Simulation summary

formula, system, theory, remark, O-La distance at the transition state (a bond that the reaction forms) [Å], H-F distance at the transition state (a bond that the reaction forms) [Å], H-O distance at the transition state (a bond that the reaction breaks) [Å], F-La distance at the transition state (a bond that the reaction breaks) [Å], lower bound on the transition state's imaginary frequency [cm-1]
(0001)-oriented LaF₃ surface, "ligand transfer F* + Hacac → acac* + HF, which hands acac to a top La atom (originally bonded to 9 F), lateral cell area of 1.33 nm²", r2SCAN+rVV10, other bonds change too, 2.38, 0.97, 1.93, 3.78, 499